Calculated properties

| Compound | System | Functional | Remark | Net Ru growth per cycle (100 °C) [atoms/nm²] | Net Ru growth per cycle (200 °C) [atoms/nm²] | Net Ru growth per cycle (300 °C) [atoms/nm²] | Net Ru growth per cycle (400 °C) [atoms/nm²] |
|---|---|---|---|---|---|---|---|
| RuO4/CH3CH(CH3)OH thermal ALD process for Ru on Ru(0001) | doses: 10 Pa for 2 s then 100 Pa for 10 s, with 5 s purges | a mean-field microkinetic model on r²SCAN+rVV10//rev-vdW-DF2 (worse than guessing on published processes) | this model missed its lab check; no growth of Ru, with solid RuO2 favoured; that may be false, as this functional puts deposition too far uphill | 0.00 | 0.00 | 0.00 | 0.00 |